Calculated properties

1. IrRhPt4Al6 (space group #139): PET-OMat-S (machine-learned potential) (remark: without LO-TO splitting) highest phonon wavenumber at q = 0 (without LO–TO splitting) 353 1/cm